Simulation summary

formula  symmetry  system  functional  remark  result
beta-Si3N4  P63/m, #176  hafnium at the silicon position adjacent to hafnium at the silicon position, q = 0  r2SCAN  -  Bader charge of Si (one atom 4.2 Å from the defect's centre) 3.08 e
p(2×2) asymmetric-dimer reconstruction of clean Si(100)  -  surface Si atom (bonded to 3 Si, and to Cl of the adsorbate; 0.5 Å below the adsorbate-free surface's top heavy atom) beside intact adsorbed MoO2Cl2, adsorbed at a surface density of 0.85 × 10¹⁴ per cm²  r2SCAN on r2SCAN+rVV10 geometries  at best metastable, as a reacted form is lower  Bader charge of Si (ground state) 0.09 e; Bader charge of Si (with the core hole, counting its charge) -0.75 e
clean MgO(100)  -  Si atom (in Cl3Si; bonded to 3 Cl, and to O of the surface) of the adsorbed product of the step Si2Cl6 → SiCl3* + SiCl3* (SiCl3 = trichlorosilyl), adsorbed at a surface density of 0.71 × 10¹⁴ per cm²  r2SCAN on r2SCAN+rVV10 geometries  the product may have lower forms  Bader charge of Si (ground state) 2.97 e; Bader charge of Si (with the core hole, counting its charge) 2.56 e; adsorbate's gain of Bader electrons with the core hole (which overstates the charge transfer) 0.30
sinoite (Si2N2O)  -  vanadium at the silicon position, charge +1, atom: Si with 1 O at 1.61 Å and 3 N at 1.71 to 1.76 Å, 3.0 Å from the defect  r2SCAN  -  Bader charge of Si (ground state) 3.13 e; change in the Bader charge of Si (from the perfect crystal) 0.00 e
A-La2O3  -  oxygen-site vacancy adjacent to silicon at the lanthanum position, charge +3, on the O site with 6 La at 2.73 Å and the O site with 4 La at 2.37 to 2.45 Å, atom: Si with 4 O at 1.66 to 1.68 Å, part of the defect  r2SCAN  -  Bader charge of Si (ground state) 3.15 e
clean α-Al2O3(0001) surface  -  Si atom (in C6H16NSi; bonded to 2 H and N, and to 2 O of the surface) of the adsorbed product of the step SiH3* → SiH2* + H* (earlier: SiH3(NiPr2) dissociates at its bond to NiPr2), adsorbed at a surface density of 0.73 × 10¹⁴ per cm²  r2SCAN on r2SCAN+rVV10 geometries  the product may have lower forms  Bader charge of Si (ground state) 2.86 e; Bader charge of Si (with the core hole, counting its charge) 2.29 e; adsorbate's gain of Bader electrons with the core hole (which overstates the charge transfer) 0.47
hydroxylated anatase TiO2(001) at a terminal OH coverage of 4.7 nm⁻²  -  Si atom (in C7H18NSi, which has no bond to the surface; bonded to N and 3 C) of reacted trimethyl(pyrrolidino)silane (turned into C7H18NSi (with H from the slab, with no bond to the surface)), adsorbed at a surface density of 0.78 × 10¹⁴ per cm²  r2SCAN on r2SCAN+rVV10 geometries  the real surface's full reconstruction is left out; other products may be lower  Bader charge of Si (ground state) 2.83 e; Bader charge of Si (with the core hole, counting its charge) 2.01 e; adsorbate's gain of Bader electrons with the core hole (which overstates the charge transfer) 0.07
h-BN  P63/mmc, #194  silicon at the boron position adjacent to oxygen at the nitrogen position, at the measured lattice, charge -2, atom: Si with 2 N at 1.79 to 1.86 Å and 2 B at 2.09 to 2.12 Å, part of the defect  r2SCAN  -  Bader charge of Si (ground state) 1.96 e
a-SiO2 with 2.1 OSiMe3/nm² and 2.1 OH/nm²  -  surface Si atom (bonded to O and 2 C, and to O of the adsorbate; 1.9 Å below the adsorbate-free surface's top heavy atom) beside reacted benzaldehyde (turned into C8H9O (with CH3 from the slab, on Si)), adsorbed at a surface density of 0.69 × 10¹⁴ per cm²  r2SCAN on r2SCAN+rVV10 geometries  one small patch, and a learned potential made the glass; the surface is metastable, as it has a lower form; other products may be lower  Bader charge of Si (ground state) 2.99 e; Bader charge of Si (with the core hole, counting its charge) 2.60 e
clean GaN(10-10)  -  Si atom (in Cl4Si2; bonded to 2 Cl and Si, and to N of the surface; one of 2 alike) of reacted Si2Cl6 (split into Cl4Si2 (on Ga and N) and 2 × Cl (on Ga)), adsorbed at a surface density of 1.01 × 10¹⁴ per cm²  r2SCAN on r2SCAN+rVV10 geometries  other products may be lower  Bader charge of Si (ground state) 2.18 e; Bader charge of Si (with the core hole, counting its charge) 1.48 e; adsorbate's gain of Bader electrons with the core hole (which overstates the charge transfer) 0.46
clean Cu2O(111)  -  Si atom (in SiH3; bonded to 3 H, and to O and 2 Cu of the surface) of reacted Si2H6 (split into SiH3 (on Cu and O) and SiH3 (on Cu)), adsorbed at a surface density of 0.81 × 10¹⁴ per cm²  r2SCAN on r2SCAN+rVV10 geometries  another termination may be more stable; the surface is metastable, as it has a lower form; includes a rearrangement of the slab; other products may be lower  Bader charge of Si (ground state) 2.68 e; Bader charge of Si (with the core hole, counting its charge) 1.76 e; adsorbate's gain of Bader electrons with the core hole (which overstates the charge transfer) 0.61
hafnon (HfSiO4)  -  silicon on the hafnium site adjacent to fluorine at the oxygen position, q = -1  r2SCAN  -  Bader charge of Si (one atom 1.3 Å from the defect's centre) 1.77 e; Bader charge of O (one atom 2.4 Å from the defect's centre, the lower in value of 2 sorts there) -1.59 e; Bader charge of O (one atom 2.4 Å from the defect's centre, the higher in value of 2 sorts there) -1.47 e; Bader charge of O (one atom 2.5 Å from the defect's centre) -1.48 e; Bader charge of O (mean over 2 atoms 2.6 Å from the defect's centre) -1.47 e; Bader charge of Si (one atom 2.9 Å from the defect's centre) 3.19 e
bare NiSi(010), in the setting Pnma, whose b is the shortest axis  -  Si atom (bonded to 3 H and N, and to 2 Ni of the surface) of intact adsorbed SiH3(NEt2), coverage 0.89 per nm²  r2SCAN on r2SCAN+rVV10 geometries  the thin slab distorts; the surface is metastable, as it has a lower form  Bader charge of Si (ground state) 2.21 e; Bader charge of Si (with the core hole, counting its charge) 1.13 e; adsorbate's gain of Bader electrons with the core hole (which overstates the charge transfer) 1.04
TaN  P-6m2, #187  cleavage along a (10-10) plane doped with Si at Ta sites, WC-type structure, 2.95 Si per nm² or 1 per 4 primitive cells of the plane, neutral cell, cut between atomic planes 1.70 Å apart, with N outermost on one side and Ta on the other, with Si in the crystal before cleaving  r2SCAN  r2SCAN probably overstates the clean faces' magnetism  Bader charge of Si 1.00 e; shortest Si-N distance 2.291 Å; expansion normal to the sheet -0.05 Å
4H-SiC  P63mc  C on Si's site next to Ti on Si's site, 4H polytype, charge 0, on the Si site with 4 C at 1.88 to 1.89 Å  r2SCAN  -  Bader charge of Si (one atom 2.6 Å from the defect's centre) 2.69 e; Bader charge of C (one atom 3.0 Å from the defect's centre) -2.00 e; Bader charge of C (one atom 3.4 Å from the defect's centre, the lower in value of 2 sorts there) -2.71 e; Bader charge of C (one atom 3.4 Å from the defect's centre, the higher in value of 2 sorts there) -2.53 e; Bader charge of Si (mean over 4 atoms 4.0 Å from the defect's centre) 2.71 e; Bader charge of Si (one atom 4.5 Å from the defect's centre) 2.72 e
hydroxylated m-HfO2(-111) with terminal and bridging OH coverages of 2.3 and 2.3 nm⁻²  -  Si atom (bonded to O and 3 C) of intact adsorbed SiMe3(OH), adsorbed at a surface density of 0.76 × 10¹⁴ per cm²  r2SCAN on r2SCAN+rVV10 geometries  -  Bader charge of Si (ground state) 2.90 e; Bader charge of Si (with the core hole, counting its charge) 2.20 e; adsorbate's gain of Bader electrons with the core hole (which overstates the charge transfer) 0.11
zinc-blende GaP  F-43m, #216  hydrogen at an interstitial site adjacent to silicon at the gallium position, charge 0, atom: Si with 1 H at 1.54 Å and 4 P at 2.28 to 2.61 Å, part of the defect  r2SCAN  -  Bader charge of Si (ground state) 2.05 e